First-principles data

- palmierite-type Ba3Nb2O8 in R-3m, -0.5% biaxial strain in the (0001) plane: r2SCAN meta-GGA mean electron mass 0.45 m_e
- BaSiN2 in I-42d: r2SCAN meta-GGA (remark: doubtful: two programs disagree under PBEsol) mean electron mass 0.77 m_e
- rhombohedral MgPb3Se2Te2 in R3m, biaxially strained by -3% in the (10-10) plane: DFT (PBEsol) mean electron mass 0.19 m_e
- trigonal HfN2O8Sr in P-3: HSE06 hybrid DFT (remark: doubtful) mean electron mass 3.58 m_e
- hexagonal ClHOSr in P6_3mc, (11-20)-plane biaxial strain: +2.25%, cell clamped out of plane: DFT (PBEsol) mean electron mass 0.40 m_e
- cristobalite-type GeO2 in P4_12_12, biaxially strained by +2.4% in the (100) plane: r2SCAN meta-GGA mean electron mass 0.45 m_e
- orthorhombic Pb3STe2 in Immm, biaxially strained by +3% in the (010) plane: DFT (PBEsol) (remark: doubtful) mean electron mass 0.14 m_e
- monoclinic C5FeO5 in C2/c, biaxially strained by +2% in the (001) plane: HISS mean electron mass 3.37 m_e